Calculated properties

[PBE0, of the electrons alone, at long wavelengths] ordered Ba0.8Sr0.2O (space group I4/m): optical refractive index = 1.901, optical birefringence = 0.003
[r²SCAN+rVV10] Ca3HfP2Se2 (space group R-3m): atomic volume = 23.0 A^3/atom
[r2SCAN] MoB2O6 (space group P-1): ΔHf = -2.30 eV atom⁻¹
[r2SCAN] V7S8 (space group C2/m): G = 65 GPa, Young's modulus = 158 GPa
[r2SCAN] SiC (space group P6_3): magnetic moment per atom = 0.00 μ_B/atom
[DD-RSH-CAM with spin-orbit coupling] GeS2 (space group I-42d): calculated electronic band gap = 7.89 eV; vs measured: GeS2 (amorphous, glass): optical gap 3.2 eV (approximate)
[r²SCAN, with faces that a learned potential relaxed and DFT didn't] HfVGe (space group I4/mmm): E_form of a 5 nm particle from MLFF-relaxed slabs not re-relaxed in DFT = -0.375 eV atom⁻¹
[r2SCAN] LiCaAlN2 (space group P2/m), (11-1) surface: surface energy per unit area = 0.96 J/m2